Calculated properties

* BaCa2Ag3O6 in C2/m: SOGGA average DOS within approximately ±0.4 eV of the Fermi level 0.165 states/eV per atom
* HfZr₃Pb₂As₂ in No. 156, using the HfZr₃Sb₂As₂ cell parameters: DFT (PBEsol) elastic constant C33 169.9 GPa, elastic constant C44 109.2 GPa, polycrystalline Poisson's ratio ν (Hill average) 0.366
* Ba₄PdCuZn₂ in No. 187: vdW-DF2 average volume per atom 39.3 A^3/atom
* VFeCo6 in P-6m2: DFT (r2SCAN) (remark: doubtful: the run may have ended in a false, metastable or unconverged electronic or spin state) elastic constant C11 83.03 GPa, elastic constant C12 432.2 GPa, elastic constant C13 108.7 GPa, elastic constant C33 319.4 GPa, elastic constant C44 65.02 GPa
* ZrHf₄Co in No. 123: SevenNet-l3i5 (machine-learned potential) frequency of the lowest Γ-point optical mode (negative values denote imaginary frequencies) 27.82 cm^-1
* W₃Ag₂Ni in No. 123: hybrid DFT (HSE06) average volume per atom 15.1 A^3/atom
* CoCuIn in No. 107, external pressure of 4 GPa: WC average DOS within approximately ±0.2 eV of the Fermi level 0.694 states/eV per atom, Fermi-surface average of v_F 2.825 10⁵ m/s
* BaPbCoGe₂ in No. 107, using the BaPbRhGe₂ cell parameters: DFT-LDA average DOS within approximately ±0.2 eV of the Fermi level 0.579 states/eV per atom
* Na₂InGaTe₄ in No. 38: PBEsol+D3(BJ) (remark: doubtful: it includes the strain energy of another functional's geometry) relative energy E_rel (reference: I4̄2m ordering) 5.683 meV atom⁻¹
* Ca₂VRh₃ in No. 166: SevenNet-0 (machine-learned potential) elastic constant C44 20.55 GPa, frequency of the highest optical mode at Γ in the computed cell 234.9 cm^-1, polycrystalline Poisson's ratio ν (Hill average) 0.391, polycrystalline longitudinal elastic wave velocity v_l 4.721 km/s, v_t (polycrystal) 1.997 km/s, Debye temperature from elastic constants 255.4 K
* Sc3TaCo4 in P4/mmm: BEEF-vdW (remark: doubtful: it includes the strain energy of another functional's geometry) formation energy -0.31 eV/atom
* HfZr₂Pt₂NiAl₃ in No. 44: SevenNet-l3i5 (machine-learned potential) Debye temperature from elastic constants 199.9 K
* In5GaP6 in P3m1, +2% biaxial strain in the (0001) plane: PET-OMat-S (machine-learned potential) average volume per atom 26.3 A^3/atom
* MgCdNi₄Ga₂ in No. 65: MACE-MPA-0 (machine-learned potential) frequency of the lowest Γ-point optical mode (negative values denote imaginary frequencies) 74.23 cm^-1
* HfV₂WO₁₀ in No. 75, external pressure of 7.5 GPa: DFT (r2SCAN) average volume per atom 11.8 A^3/atom
* La₂Cr₂C₃ in No. 12, using the La₂Mo₂C₃ cell parameters: vdW-DF2 average DOS within approximately ±0.2 eV of the Fermi level 0.872 states/eV per atom
* AgPbSeF in No. 129, (001) in-plane biaxial strain of -2%: DFT (r2SCAN) average volume per atom 20.0 A^3/atom
* Cs2NaTiCl6 in Fm-3m, at 3 GPa: DFT (PBEsol) (remark: doubtful: the average over energy may be far from the value at the Fermi level itself, and can even change the other way) average DOS within approximately ±0.2 eV of the Fermi level 0.675 states/eV per atom
* Si₃GeC₂ in No. 36, uniaxially strained by +1% along [100], zero transverse strain: GLLB-SC hole eff. mass (directional harmonic avg.) 0.750 m_0
* Mg₄Zn₃CdSe₈ in No. 5, +4.5% strain applied along the [001] axis: MACE-MPA-0 (machine-learned potential) average volume per atom 26.6 A^3/atom
* Rh₂Mg₃ in No. 164: hybrid DFT (HSE06) average volume per atom 17.6 A^3/atom
* Co₄CuSe₈ in No. 216: DFT (PBEsol) formation energy -0.34 eV/atom
* Mo₂Si₃ in No. 116: SCAN+rVV10 (remark: doubtful: it includes the strain energy of another functional's geometry) formation energy -0.04 eV/atom
* La₂AsN in No. 123, uniaxially strained by +2.4% along [110], zero transverse strain: SevenNet-0 (machine-learned potential) strain energy per atom 6.424 meV atom⁻¹, uniaxial stress σ (positive in tension) 3.339 GPa